Simulation summary

harmonic transition-state theory on rev-vdW-DF2 gives CH₂NHC(a) → CHNHC(a) + H(a) on the Ru(101̄1) facet (remark: this method missed its lab check on barriers) a log10 of the forward rate constant in s⁻¹ at 200 °C of 10.3, a log10 of the forward rate constant in s⁻¹ at 300 °C of 10.8, a log10 of the forward rate constant in s⁻¹ at 400 °C of 11.2 and a log10(k_rev/s⁻¹) at 300 °C, per site at unit coverages of 7.1.